DFT results

compound  space group  case  theory  remark  segregation energy (on the lowest site in the fault, negative if bound) [eV]
Pt  Fm-3m, #225  interstitial helium at an intrinsic stacking fault on the (111) plane  RPBE on r2SCAN geometries  not checked against measurements  -0.696
Au  Fm-3m, #225  C interstitial at the (111) CTB  r2SCAN (VASP)  not checked against measurements  -0.081